| formula | system | method | remark | pre-recoil average Bader net charge of the silicon atoms bonded to it [e] |
|---|---|---|---|---|
| H-terminated Si(100)-(2×1) (one H per dimer atom) after addition of 5.1 HCl per nm² | recoil ejection of Cl from the surface, T = 0 K, cell area A = 1.18 nm², outward recoil ⊥ surface, outermost Cl bound to 1 surface Si | r2SCAN | Bader's method divides the host's own bonds unreliably | 1.86 |